Calculated properties

When In5PAs3Sb (R3m, No. 160) is calculated with r2SCAN (remark: without LO-TO splitting), the top optical phonon is 307 cm-1.

We ran PBEsol on GeSiO4 (Cmmm, No. 65) (uniaxially strained by -0.8% along [100]) and found that its longest distance from Si to its first shell of neighbours is 1.803 Å and its mean transverse strain is 0.106 %.

We ran SevenNet-l3i5 (machine-learned potential) on LiZn3SbO6 (R-3c) and found that its volume is 12.1 Å³/atom.

When NiSnI6 (R3, No. 146) is calculated with LDA, the volume is 32.4 Å³/atom.